First-principles data

HfWO5 in C2, neutral O vacancy (next to 2 W), 28-atom cell, from the pure elements / r²SCAN / formation enthalpy: 5.81 eV
Ag2ZnSiO4 in Pc / r²SCAN / mean nearest-neighbour distance of O: 1.638 angstrom
Hf2 S3 Se1 in Cm / LDA (remark: doubtful: it includes the strain energy of another functional's geometry) / ΔHf: -1.68 eV atom⁻¹
Cd1 O3 Zn2 in P3m1, Li on the Zn site (LiZn) (site 3 of 4), substituted fraction x = 1/12 / PBE / lattice parameter along the a axis: 3.380 angstrom / c-axis length: 16.73 angstrom / mean distance between the dopant and its 4 nearest neighbours: 2.073 angstrom / atomic volume change ΔΩ/Ω0: -0.421 %
heazlewoodite (Ni3S2), (0001) surface plane, 4.7 Å thick / PBEsol / work function Φ: 5.35 eV
Hf2 S6 Sn1 in C2/m / PW91 / calculated Eg (direct): 1.256 eV
Cu2 Hg1 I4 in P-42m / PET-OMat-S (machine-learned potential) / ΔHf: -0.34 eV atom⁻¹
hcp Li in P6_3/mmc, (0001) surface plane, 10.2 Å thick / rSCAN / electronic DOS in a window of about ±0.2 eV centered on the Fermi energy: 0.487 states/eV per atom
Ag2 Ni1 Sn1 in P4/nmm, (100) surface plane, 6.3 Å thick / PBE / surface energy per unit area: 1.02 J m-2
Al1 As1 In1 P1 in P3m1, (11-20) surface plane, 10.3 Å thick / LDA / electron affinity χ: 4.29 eV
In6Ga2Te3Se5 in Pm / r²SCAN+D3(BJ) / average distance d_avg from In to the 4 nearest atoms: 2.722 angstrom
Bi2 Ge1 S2 Te2, P on the S site (PS) (6-fold site) in a sheet, substituted fraction x = 1/8 / revTPSS (remark: doubtful: it includes the strain energy of another functional's geometry) / substitution energy E_sub: 1.23 eV
TiO2-II, neutral O-site vacancy (VO), cell size N_atoms = 24 / PBEsol / mean radial shift ⟨Δr⟩ of the defect's first neighbours (negative if inward): 0.108 angstrom / largest atomic shift in the host crystal: 0.261 angstrom
Au3 K2 in Immm, (100) surface plane, 4.8 Å thick / PBEsol / work function Φ: 3.55 eV
ScInO3 in R-3, (0001) surface, 4.7 Å film / LDA / ionization energy: 5.67 eV
Ge1 Se2 in Fdd2, (100) surface plane, 9.8 Å thick / PBE / average nearest-neighbor distance ⟨dNN⟩: 2.372 angstrom / slab thickness d between the centres of the outermost atoms: 8.581 angstrom / shortest nearest-neighbor distance: 2.289 angstrom
Nb2 Si6 V1 in C222, (001) surface plane, 13.0 Å thick / PET-OMat-S (machine-learned potential) / surface energy per unit area: 1.86 J m-2
Ni1 Pt1 Si2 in P4mm, (110) surface plane, 4.6 Å thick / LDA (remark: doubtful: the cells may differ in a second way, such as a distortion that only some of them made, so their differences needn't come from the stated change) / electronic DOS in a window of about ±0.2 eV centered on the Fermi energy: 0.236 states/eV per atom
Nb1 Se8 Ta1 in P422 / PBE+SOC (remark: doubtful: it includes the strain energy of another functional's geometry) / ΔHf: -0.51 eV atom⁻¹
InSn in C2/m, (010) surface, 8.5 Å film / PBE (remark: doubtful: the average over energy may be far from the value at the Fermi level itself, and can even change the other way) / electronic DOS in a window of about ±0.2 eV centered on the Fermi energy: 0.493 states/eV per atom
Cd3 S1 Se1 Te1 in Imm2, (010) surface plane, 8.8 Å thick / PBE+D3 (remark: doubtful: it includes the strain energy of another functional's geometry) / surface energy per unit area: 0.43 J m-2
Li1 Sc1 in P4/nmm, (100) surface plane, 6.4 Å thick / PBEsol / average nearest-neighbor distance ⟨dNN⟩: 3.001 angstrom / slab thickness d between the centres of the outermost atoms: 6.264 angstrom / shortest nearest-neighbor distance: 2.915 angstrom
Cd1 Hg1 S4 Zn2 in P3m1, (11-20) surface plane, 4.0 Å thick / vdW-DF-cx (remark: doubtful: it includes the strain energy of another functional's geometry) / surface energy per unit area: 0.49 J m-2
Li4 N2 Sr1 in I4_1/amd / WC / bulk modulus K: 57 GPa
SnGe2Se3 in Cm, (010) surface, 6.0 Å film / PET-OMat-S (machine-learned potential) / surface energy per unit area: 0.32 J m-2
Bi3 Sb1 Se6, neutral Se-site vacancy (VSe) (site 3 of 6) in a sheet, cell size N_atoms = 20 / PBE+D3(BJ) / ionization energy: 4.93 eV
Fe3 In1 O6 in R3, neutral O-site vacancy (VO) (site 2 of 2), cell size N_atoms = 40 / PBEsol / mean radial shift ⟨Δr⟩ of the defect's first neighbours (negative if inward): -0.003 angstrom / largest atomic shift in the host crystal: 0.200 angstrom
H1 Li1 O1 in P4/nmm / PBE+D3(BJ) / ΔHf: -1.60 eV atom⁻¹ [experimental value: formation enthalpy -484.9 kJ/mol (tetragonal, 298 K)]
Al1 In1 N2, (010) thin film, slab thickness of about 12 Å, surface indexed in the ordered cell / r²SCAN / calculated Eg (direct): 1.517 eV
Cd3 In1 in Immm / PBEsol / electronic DOS in a window of about ±0.2 eV centered on the Fermi energy: 0.310 states/eV per atom / average electron speed at the Fermi level: 12.60 10⁵ m/s
Li6La2C2SeS in Cm / PET-MAD-S 1.6+D3(BJ) (machine-learned potential) / ΔHf: -0.78 eV atom⁻¹
Ga2 Se1 Te1 in P3m1, two-dimensional structure, thickness of 3 layers / PBE+D3(BJ) (remark: doubtful) / electron affinity χ: 4.79 eV